1. InGaZnO4 in the amorphous state, O atom (bonded to 4 Zn; 3.28 Å from the defect) at an O vacancy (charge +2; the missing O was bonded to 1 In, 1 Ga and 1 Zn; nearest metals Zn at 2.3 Å, In at 2.6 Å, Ga at 2.7 Å, Zn at 3.2 Å and In at 3.4 Å): r2SCAN meta-GGA (remark: such values missed their lab check; a learned potential made the glass) quadrupole coupling C_Q of ¹⁷O 2.49 MHz, field-gradient asymmetry η 0.79